Relaxed structures from a DFT study of Ba on Hf's site next to Ti on Hf's site in HfO2 (P21/c)

They can include metastable forms, forms that only their symmetry keeps from distorting, and reference structures, such as a clean host or a free molecule. Many lattices were held, and may come from another functional. Learned potentials proposed many of the starting structures, and made any amorphous part.

A supercell with the defect (1 Ba, 46 Hf, 96 O and 1 Ti atoms, charge -1, net moment 1 μB), relaxed in HSE06:
144
Lattice="-4.2489 10.3633 -5.2169 4.2489 10.3633 5.2169 11.0918 -5.1816 -5.2374" pbc="T T T"
Hf 7.817 5.378 -8.921
O 6.619 3.768 -7.731
O 6.381 6.284 -7.723
O 6.72 9.105 -7.588
O 3.438 6.08 -7.139
O 8.646 6.127 -7.058
O 8.479 0.876 -7.05
O 8.506 11.275 -7.043
Hf 5.071 10.202 -6.752
Hf 5.15 4.95 -6.702
Hf 7.324 2.363 -6.32
Hf 2.194 7.545 -6.332
Hf 7.333 7.557 -6.309
O 3.935 8.605 -6.097
O 3.895 3.466 -6.032
O 9.028 3.479 -6.047
O -1.186 8.636 -6.025
O 9.041 8.668 -6.029
O 5.72 1.287 -5.358
O 10.893 6.438 -5.367
O 10.8 1.267 -5.341
O 0.63 6.436 -5.34
O 5.722 6.448 -5.291
O 0.625 11.614 -5.327
O 10.851 11.613 -5.343
O 5.746 11.667 -5.333
O 6.214 3.95 -5.11
O 1.128 9.098 -5.125
O 6.191 9.118 -5.066
O 2.942 6.878 -4.47
O 7.982 1.838 -4.403
O 8.058 6.898 -4.437
O -2.144 12.088 -4.409
O 2.916 12.127 -4.382
O 8.039 12.103 -4.415
Hf 9.766 2.804 -4.156
Hf 4.654 7.986 -4.15
Hf 9.763 8.01 -4.193
Hf 9.794 13.134 -4.151
Hf 4.648 2.814 -4.146
Hf -0.43 7.973 -4.139
Hf -0.458 13.179 -4.131
Hf 4.648 13.185 -4.144
Ba 9.391 -2.662 -4.01
Hf 11.92 0.146 -3.716
Hf 6.858 0.275 -3.688
Hf 1.755 5.385 -3.699
Hf 6.862 5.418 -3.689
Hf 12.015 5.391 -3.733
Hf 1.771 10.579 -3.703
Hf 6.856 10.582 -3.697
Hf 12.013 10.583 -3.728
Ti 6.904 15.519 -3.492
O 8.608 -0.505 -3.406
O 3.483 4.317 -3.423
O 8.59 4.33 -3.427
O -1.591 9.471 -3.409
O 3.491 9.502 -3.441
O 8.554 9.483 -3.421
O 3.489 14.694 -3.417
O 8.567 14.714 -3.434
O 10.446 6.511 -2.822
O 10.414 11.663 -2.751
O 5.27 1.364 -2.719
O 10.435 1.381 -2.715
O 0.202 6.507 -2.722
O 5.3 6.536 -2.714
O 0.235 11.703 -2.735
O 5.295 11.71 -2.722
O 5.323 16.817 -2.732
O 10.84 9.045 -2.587
O 5.799 -1.348 -2.518
O 0.682 3.828 -2.546
O 5.788 3.865 -2.503
O 10.903 3.861 -2.499
O 0.708 9.013 -2.507
O 5.779 9.038 -2.479
O 0.676 14.217 -2.506
O 5.812 14.2 -2.495
O 2.514 0.867 -1.815
O 2.507 6.049 -1.829
O 12.746 6.04 -1.837
O 7.604 6.062 -1.818
O 2.498 11.201 -1.795
O 7.612 11.244 -1.82
O 2.494 16.398 -1.788
O 7.535 0.883 -1.717
Hf 9.311 4.926 -1.566
Hf 4.218 -0.206 -1.534
Hf -0.897 4.916 -1.523
Hf 4.216 4.968 -1.53
Hf -0.849 10.148 -1.524
Hf 4.212 10.133 -1.523
Hf 9.321 10.163 -1.542
Hf -0.895 15.344 -1.546
Hf 4.213 15.342 -1.535
Hf 11.495 7.573 -1.287
Hf 1.31 2.384 -1.062
Hf 6.408 2.394 -1.07
Hf 11.581 2.382 -1.101
Hf 1.314 7.524 -1.075
Hf 6.442 7.577 -1.066
O 13.156 8.641 -1.097
Hf 1.342 12.742 -1.1
Hf 6.439 12.716 -1.069
Hf 1.335 17.93 -1.072
O 3.078 3.445 -0.816
O 8.16 3.454 -0.814
O 13.287 3.47 -0.799
O 3.043 8.614 -0.817
O 8.122 8.703 -0.778
O 3.08 13.786 -0.846
O 9.687 6.634 -0.388
O -0.072 1.084 -0.166
O 4.879 6.435 -0.112
O 4.882 11.603 -0.117
O 0.316 3.975 0.007
O 5.361 3.943 0.116
O 0.253 9.098 0.118
O 5.334 9.1 0.124
O 10.487 9.136 0.081
O 0.267 14.294 0.091
O 5.366 14.292 0.085
O 0.268 19.388 0.146
O 10.433 4.035 0.16
O 11.492 6.561 0.571
O 2.054 6.861 0.788
O 7.176 6.93 0.825
O 2.079 12.097 0.804
O 7.184 12.08 0.796
O 2.081 17.278 0.801
Hf 3.765 7.957 1.069
Hf 8.934 7.997 1.092
Hf 3.8 13.172 1.07
Hf 6.017 5.408 1.525
Hf 6.01 10.573 1.536
O 2.661 14.73 1.717
O 2.606 4.312 1.807
O 2.623 9.473 1.788
O 7.74 9.495 1.806
O 4.45 6.519 2.497
O 4.446 11.695 2.474
O 4.933 9.022 2.726
Hf 3.381 10.125 3.681
